Simulation summary

Compound, Space group, System, Functional, Remark, Result, lab value
TaVC2, P4mm, -, vdW-DF3-opt1, -, D(E) averaged from about 0.4 eV below to about 0.4 eV above E_F 0.473 states/eV per atom, -
Ti3SiGe2, P63/mmc, "neutral Ti vacancy (next to 6 Ge), 36-atom cell", DFT-PBEsol, -, D(E) averaged from about 0.4 eV below to about 0.4 eV above E_F 0.482 states/eV per atom, -
D03-ordered AlFe3, -, -, HSE12s, -, D(E) averaged from about 0.4 eV below to about 0.4 eV above E_F 0.296 states/eV per atom; spin polarization near the Fermi level -28.31 %; largest atomic spin magnetic moment 3.381 μ_B, "ordered moment = 2.2 μB (for Fe, Fe_I site with eight Fe neighbours, ordered compound)"
Ir5CrMo2, Amm2, "neutral Mo-on-Ir antisite defect (site 2 of 3), 32-site supercell", hybrid DFT (HSE06), -, D(E) averaged from about 0.4 eV below to about 0.4 eV above E_F 0.492 states/eV per atom, -
Ir2Si, Pnma, "Ge dopant on a Si site, on 1 of 8 sublattice sites", hybrid DFT (HSE06), -, D(E) averaged from about 0.4 eV below to about 0.4 eV above E_F 0.326 states/eV per atom, -
Pt2B, P63/mmc, "Be substituting for Pt, 1 in 16", DFT (r2SCAN), -, D(E) averaged from about 0.4 eV below to about 0.4 eV above E_F 0.402 states/eV per atom, -
FeB-type TiSi, Pnma, "Ag substituting for Si, 1 in 16", DFT (r2SCAN), -, D(E) averaged from about 0.4 eV below to about 0.4 eV above E_F 0.478 states/eV per atom, -
BiZr2Sc2As, I4mm, -, DFT-PBEsol, -, D(E) averaged from about 0.4 eV below to about 0.4 eV above E_F 0.832 states/eV per atom, -
Mo8WTa3, P1, "neutral Ta-site vacancy (site 1 of 3), 24-site supercell", r²SCAN+SOC, -, D(E) averaged from about 0.4 eV below to about 0.4 eV above E_F 0.625 states/eV per atom, -
Ga3AgAu4Ba2, P-4m2, "Ge dopant on a Ga site (4-fold site), on 1 of 12 sublattice sites", DFT-PBEsol, -, D(E) averaged from about 0.4 eV below to about 0.4 eV above E_F 0.491 states/eV per atom, -
SnSi5, P3m1, "neutral Sn-site vacancy (site 2 of 2), 36-site supercell", DFT (r2SCAN), doubtful: a label or description may not fit the structure that was computed, D(E) averaged from about 0.4 eV below to about 0.4 eV above E_F 0.149 states/eV per atom, -
ZnCu3, C2/m, -, vdW-DF-C09, -, D(E) averaged from about 0.4 eV below to about 0.4 eV above E_F 0.264 states/eV per atom, -
Co8WTa3, P3m1, "neutral Ta-site vacancy (next to 12 Co, 3 Ta and 1 W), 36-site supercell", rev-vdW-DF2, -, D(E) averaged from about 0.4 eV below to about 0.4 eV above E_F 1.414 states/eV per atom; spin polarization near the Fermi level -5.80 %; net spin magnetic moment per cell 7.446 μ_B; largest atomic spin magnetic moment 0.480 μ_B, -
Ag2FeSc3, Cmmm, -, optB86b-vdW, -, D(E) averaged from about 0.4 eV below to about 0.4 eV above E_F 0.804 states/eV per atom, -
Pt5TiP, P4/mmm, -, HISS, -, D(E) averaged from about 0.4 eV below to about 0.4 eV above E_F 0.395 states/eV per atom, -
Cu11In9, P2/m, -, HISS, -, D(E) averaged from about 0.4 eV below to about 0.4 eV above E_F 0.206 states/eV per atom, -
HfY2P3, P-3m1, "neutral Y-site vacancy, 24-site supercell", hybrid DFT (HSE06), -, D(E) averaged from about 0.4 eV below to about 0.4 eV above E_F 0.146 states/eV per atom, -
W3NbSe5Te3, P3m1, -, rVV10, -, D(E) averaged from about 0.4 eV below to about 0.4 eV above E_F 0.274 states/eV per atom, -
Pt2Ti2S3Se5, Pm, "Cl dopant on a S site (site 3 of 3), 8.33% Cl doping", r²SCAN+SOC, -, D(E) averaged from about 0.4 eV below to about 0.4 eV above E_F 0.341 states/eV per atom, -
Sr3Cu4As4, P-3m1, "neutral Cu vacancy (3-fold site), 33-atom cell", hybrid DFT (HSE06), -, D(E) averaged from about 0.4 eV below to about 0.4 eV above E_F 0.358 states/eV per atom, -
Au7Ag3, C2/m, -, DFT (r2SCAN), -, D(E) averaged from about 0.4 eV below to about 0.4 eV above E_F 0.251 states/eV per atom, -
CoRuTaTi, Pmmm, -, TM, -, D(E) averaged from about 0.4 eV below to about 0.4 eV above E_F 0.583 states/eV per atom; spin polarization near the Fermi level 41.44 %; largest atomic spin magnetic moment 1.433 μ_B, -
MoVAs4, Cm, "Sn dopant on an As site (next to 3 As, 2 Mo and 1 V), on 1 of 24 sublattice sites", optPBE-vdW, -, D(E) averaged from about 0.4 eV below to about 0.4 eV above E_F 0.479 states/eV per atom, -
AgNiS4, P2/c, -, r²SCAN+rVV10, -, D(E) averaged from about 0.4 eV below to about 0.4 eV above E_F 0.560 states/eV per atom, -
Sc6SiSe3S2, C2/m, -, hybrid DFT (HSE06), -, D(E) averaged from about 0.4 eV below to about 0.4 eV above E_F 0.359 states/eV per atom, -
MoW3Ge2Si6, C2/m, "Al dopant on a Ge site, 25% Al doping", optB88-vdW, -, D(E) averaged from about 0.4 eV below to about 0.4 eV above E_F 0.206 states/eV per atom, -
Al8Y3Ca, R3m, -, hybrid DFT (HSE06), -, D(E) averaged from about 0.4 eV below to about 0.4 eV above E_F 0.442 states/eV per atom, -
cubic ReO3, -, "P dopant on an O site, on 1 of 24 sublattice sites", hybrid DFT (HSE06), -, D(E) averaged from about 0.4 eV below to about 0.4 eV above E_F 0.208 states/eV per atom, -
AlAg6Mg5, C2/m, -, WC, -, D(E) averaged from about 0.4 eV below to about 0.4 eV above E_F 0.271 states/eV per atom, -
Ga6Mg2Ba, Immm, "K dopant on a Ba site, on 1 of 4 sublattice sites", r²SCAN+D3(BJ)-ATM, -, D(E) averaged from about 0.4 eV below to about 0.4 eV above E_F 0.307 states/eV per atom, -
Mg2Sc2Pd5Pt7, I-42m, -, DFT (r2SCAN), -, D(E) averaged from about 0.4 eV below to about 0.4 eV above E_F 0.767 states/eV per atom; formation energy referenced to the P4/mmm phases of MgScPd6 and MgScPt6 -5.629 meV per atom, -
ZrScN, P3m1, -, rVV10, -, D(E) averaged from about 0.4 eV below to about 0.4 eV above E_F 0.785 states/eV per atom, -